Calculated properties

## Cu₂Lu (Imma)
r²SCAN + Boltzmann transport results
remark: this method missed its lab check
EMFP at 295 K, ∥ a (ρλ product / phonon-limited resistivity): 6.33 nm
electron mean free path λ along b at 295 K, from the ρλ product and the phonon-limited resistivity: 6.87 nm
c-axis electron mean free path at 295 K, ρλ/ρph: 5.75 nm
current-weighted electron mean free path along the a axis at 295 K: 7.31 nm
current-weighted average electronic mean free path in the b direction at 295 K: 7.89 nm
current-weighted electron MFP along c at 295 K: 6.42 nm

## Ag₂Ca (Imma)
r²SCAN+SOC + Boltzmann transport results
remark: the same calculation in r2SCAN missed its lab check
EMFP at 295 K, ∥ a (ρλ product / phonon-limited resistivity): 21.2 nm
electron mean free path λ along b at 295 K, from the ρλ product and the phonon-limited resistivity: 18.3 nm
c-axis electron mean free path at 295 K, ρλ/ρph: 19.8 nm
current-weighted electron mean free path along the a axis at 295 K: 22.0 nm
current-weighted average electronic mean free path in the b direction at 295 K: 20.0 nm
current-weighted electron MFP along c at 295 K: 20.3 nm